According to PBEsol on HSE06 geometries, Tc incorporated on the Ti sublattice in rutile titanium dioxide (charge +1, spin 1, about C2 symmetry, nucleus: Ti with 6 O at 1.93 to 1.99 Å, 3.58 Å from the atom with the most spin, mean of 2 alike) (remark: not checked against measurements) has a quadrupole coupling eQVzz/h of ⁴⁷Ti of -14.9 MHz. At the PBEsol on HSE06 geometries level, Mn incorporated on the Ti sublattice in tetragonal strontium titanate (I4/mcm) (charge -1, spin 2, about C1 symmetry, nucleus: Ti with 6 O at 1.83 to 2.04 Å, 3.91 Å from the atom with the most spin) (remark: not checked against measurements; some of the distortion may be the host's own) shows a quadrupole coupling eQVzz/h of ⁴⁷Ti of -26.3 MHz.